DFT results

HSE predicts that a W$_{Hf}$ center in monoclinic HfO$_{2}$ (overall spin moment 0 μB when the defect charge is +2, 1 μB when it is +1) (remark: from an extrapolated curve; such barriers missed their lab check, and real ones can be far lower) has a classical barrier for electron capture at charge state +2 (configuration-coordinate diagram) of 1.05 eV.
r²SCAN gives an O atom (bonded to 3 In and 1 Zn; 3.02 Å from the defect) at interstitial H (charge -1; as a hydroxyl; nearest metals In at 2.6 Å, In at 2.7 Å, In at 2.7 Å, In at 2.8 Å and In at 2.9 Å) in amorphous In-Ga-Zn-O (In:Ga:Zn = 10:1:1) (remark: not checked against measurements; a learned potential made the glass; it may ionize in a larger cell; metals trap two of the electrons, and in HSE06 such forms are almost never as stable as charge +1; without the cell's charged background, about 0.2 eV higher per unit of positive charge; with the core hole its sign may differ) an initial-state O 1s binding energy relative to the average for oxygen in the defect-free film of 0.56 eV and an initial-state contribution to the O 1s binding energy shift, referenced to the same atom with no defect present of 0.07 eV.
optB88-vdW//rev-vdW-DF2 predicts that Al(CH$_{3}$)$_{2}$F adspecies on the Al termination of Al$_{3}$Ti(110) (remark: the same calculation in rev-vdW-DF2 missed its lab check; some starts fell apart, so it may be short-lived) has an adsorption energy E$_{ads}$ (negative = bound) of -1.32 eV and an E$_{form}$ using solid Al and CH$_{4}$, HF and H$_{2}$ gases as references of -1.65 eV.
HSE06 on r2SCAN geometries predicts that a Zn atom (with a share of the trapped electrons; neighbours O at 1.98, 2.04 and 2.08 Å; nearest metal Zn at 2.71 Å; 1.64 Å from the defect) at an O vacancy (charge 0; the missing O was bonded to 1 In and 2 Zn; nearest metals Zn at 1.6 Å, Zn at 1.7 Å, In at 1.9 Å, Zn at 3.0 Å and Zn at 3.0 Å) in amorphous In-Ga-Zn oxide (In:Ga:Zn = 1:3:6) (remark: such values missed their lab check; a learned potential made the glass) has a QCC C_Q for Zn-67 of 13.5 MHz and an electric-field-gradient (EFG) asymmetry η of 0.71.
DD-PBE0 on HSE06 geometries predicts that C$_{i}$–C$_{i}$ in 4H-SiC (4H polytype, charge +1, spin 1/2, about Cs symmetry, nucleus: Si with 4 C at 1.86 to 1.89 Å, 2.8 Å from the atom with the most spin) (remark: the isotropic part lacks core polarization) has a ²⁹Si Fermi contact term of -34.4 MHz and an A$_{dip}$(²⁹Si) (A∥ = A$_{iso}$ + 2A_dip) of -4.51 MHz.
r2SCAN+rVV10 gives the reaction SiH3Me → SiH2Me* + H* (opening one of the surface's Si-Si bonds; SiH3Me = methylsilane) on H-passivated Si(110) with a single H bonded to every outermost Si atom (cell footprint 1.25 nm²) (remark: this method missed its lab check on barriers) an E$_{TS}$ − E$_{IS}$, with the adsorbed state as initial state (IS) of 2.56 eV and a TS energy relative to separated reactants of 2.36 eV.
HSE predicts that oxygen vacancy in amorphous indium–gallium–zinc oxide (In:Ga:Zn atomic ratio 1:2:1) (averaged over samples, Fermi level at E$_{C}$, chemical potential from ½O$_{2}$) (remark: a learned potential made the glass; not checked against measurements) has a formation energy of the most stable site plus percolation barrier for migration, charge +2 of 3.95 eV.
r²SCAN gives an O atom (bonded to 2 Ga and 1 Zn; 3.41 Å from the defect) at interstitial H (charge -1; as a hydroxyl; nearest metals Zn at 2.2 Å, Ga at 2.5 Å, Ga at 2.7 Å, In at 2.8 Å and Ga at 3.0 Å) in amorphous In-Ga-Zn-O (In:Ga:Zn = 1:3:2) (remark: such values missed their lab check; a learned potential made the glass; it may ionize in a larger cell; metals trap two of the electrons, and in HSE06 such forms are almost never as stable as charge +1; includes a lasting rearrangement of the glass) a ¹⁷O quadrupolar coupling constant C_Q of 5.17 MHz and an electric-field-gradient (EFG) asymmetry η of 0.14.